Formula & Symmetry & System & Method & Result \\
\hline
zinc-blende AlAs & F-43m & +1.5% biaxial strain in the (001) plane & r2SCAN & ΔE vs. the undeformed cell 3.617 meV atom⁻¹; average in-plane stress (tensile positive) 1.713 GPa \\
GeSi$_3$O$_8$ & Cmmm & -2.25% uniaxial strain along [010], other dimensions held & rigid-ion Morse (force field) & ΔE vs. the undeformed cell 7.424 meV atom⁻¹; uniaxial stress (tension positive) -12.76 GPa \\